formula	system	theory	greatest force pulling the O back [eV/Å]	rise of the O at the greatest force [Å]	angle of its flight from the normal (as the O comes clear) [degrees]	kinetic energy of its lateral motion (as the O comes clear) [eV]	kinetic energy of the slab (as the O comes clear) [eV]	largest displacement in the slab (as the O comes clear) [Å]
bare hexagonal La2O3(0001)	recoil ejection of O from the surface, kick along the outward normal to the O atom, which has 3 O-La bonds to the surface and is outermost, 1.20 nm² cell at 0 K, one trajectory after a recoil of 10.56 eV	r2SCAN molecular dynamics	4.45	1.43	1	0.00	0.18	0.26